compound & symmetry & system & method & defect formation enthalpy ΔHf [eV] \\
\hline
NiK2Sb2 & Cmcm, orthorhombic & neutral vacancy on the Ni sublattice, Ni-rich regime & r2SCAN & 0.3 \\
MgLaBaAsO6 & F-43m, cubic & neutral vacancy on the O sublattice, O-rich regime & r2SCAN & 4.4 \\
Si3As2H6 & I213, cubic & neutral vacancy on the Si sublattice, Si-rich regime & r2SCAN & 0.6 \\
Li2GeO3 & C2/c, monoclinic & neutral vacancy on the Ge sublattice, Ge-rich regime & r2SCAN & 10.2 \\
LiRh6In5 & C2/m & neutral Li vacancy, Li-rich & r2SCAN & 2.3 \\
Sm6WMo5O18 & P21 & neutral Mo vacancy, Mo-rich & r2SCAN+U & 0.3 \\
GaAgY2 & Fm-3m, cubic & neutral vacancy on the Ga sublattice, Ga-rich regime & r2SCAN & 2.5 \\
Sr4Cd2As2Se3 & P-3m1 & neutral Se vacancy, Se-rich & r2SCAN+rVV10 & 5.2 \\